Simulation summary

With r²SCAN with HSE06 band edges, we obtain for the Ca_Ga defect in beta-gallia (space group C2/m, #12) (at the 4i position with 6 O nearest neighbours, average bond length 2.00 Å, under the growth conditions giving the lowest formation energy, Δμ(Ca) = -5.67 eV, Δμ(Ga) = -3.57 eV vs. the elemental references) (remark: not checked against measurements) an E_form at the VBM (q = +1) of 2.33 eV.
Calculations on the La_Al defect in Al4Sb3As (space group P-43m, #215) (chemically ordered alloy, growth conditions giving the lowest formation energy, Δμ(La) = -2.54 eV, Δμ(Al) = 0 eV with respect to elemental La and Al) with r²SCAN+rVV10 with HSE06 band edges (remark: not converged with the cell's size; not checked against measurements) yield an E_form at the VBM (q = +1) of 2.38 eV, an E_form at the VBM (q = 0) of 2.43 eV and a ΔHf (EF = E_VBM + Eg/2) of 2.43 eV.
Calculations on the Rh_Al defect in CuAu-ordered GaAlAs2 (space group P-4m2, #115) (chemically ordered alloy, elemental reservoirs (Δμi = 0 for all species)) with HSE06 hybrid DFT (remark: a hybrid suits this metal reservoir poorly; not checked against measurements) yield an E_form at the VBM (q = -2) of 4.75 eV.
Calculations on the Sn_Se defect in MgZn3Se4 (space group P-43m, #215) (chemically ordered alloy, growth conditions giving the lowest formation energy, Δμ(Sn) = 0 eV, Δμ(Se) = -1.7 eV with respect to elemental Sn and Se) with r²SCAN with HSE06 band edges (remark: not checked against measurements) yield an E_form at the VBM (q = +3) of -0.03 eV, an E_form at the VBM (q = +2) of 0.66 eV, an E_form at the VBM (q = +1) of 1.46 eV, an E_form at the VBM (q = 0) of 2.57 eV, an E_form at the VBM (q = -1) of 4.39 eV and an E_form at the VBM (q = -2) of 7.19 eV.
Calculations on the Rh_Cd defect in cadmium telluride (CdTe) (optimal growth conditions for doping, Rh at -0.04 eV and Cd at -0.26 eV on a chemical-potential scale where the pure elements are 0) with r²SCAN+rVV10 with HSE06 band edges (remark: not checked against measurements) yield an E_form at the VBM (q = +2) of 1.56 eV, an E_form at the VBM (q = +1) of 1.58 eV, an E_form at the VBM (q = 0) of 1.87 eV, an E_form at the VBM (q = -1) of 3.17 eV, an E_form at the VBM (q = -2) of 5.33 eV and a ΔHf (EF = E_VBM + Eg/2) of 1.87 eV.
With r²SCAN with HSE06 band edges, we obtain for Fe on Pb's site in Pb2ZrTiO6 (space group R3m) (on the 3a site with 9 O neighbours at a mean 2.77 Å, in the growth that favours it most, with chemical potentials relative to the elements of -0.53 eV for Fe and 0 eV for Pb) (remark: a lower state may be missing; not checked against measurements) an E_form at the VBM (q = +4) of -1.31 eV, an E_form at the VBM (q = +3) of -2.01 eV, an E_form at the VBM (q = +2) of -1.65 eV, an E_form at the VBM (q = +1) of -0.67 eV, an E_form at the VBM (q = 0) of 1.33 eV and an E_form at the VBM (q = -1) of 4.32 eV.
With r²SCAN with HSE06 band edges, we obtain for the Pd_Ti defect in tetragonal lead titanium oxide (space group P4mm, #99) (optimal growth conditions for doping, Pd at -0.15 eV and Ti at -8.05 eV on a chemical-potential scale where the pure elements are 0) (remark: not checked against measurements) an E_form at the VBM (q = 0) of 1.76 eV, an E_form at the VBM (q = -1) of 2.83 eV, an E_form at the VBM (q = -2) of 4.18 eV, an E_form at the VBM (q = -3) of 6.32 eV, an E_form at the VBM (q = -4) of 8.42 eV and a ΔHf (EF = E_VBM + Eg/2) of 1.12 eV.
Calculations on vanadium substituting for Ce in cubic cerium(IV) oxide (optimal growth conditions for doping, V at -1.82 eV and Ce at -4.6 eV on a chemical-potential scale where the pure elements are 0) with r²SCAN with HSE06 band edges (remark: not checked against measurements) yield an E_form at the VBM (q = +2) of -1.12 eV, an E_form at the VBM (q = +1) of -0.53 eV, an E_form at the VBM (q = -1) of 5.21 eV and a ΔHf (EF = E_VBM + Eg/2) of 1.28 eV.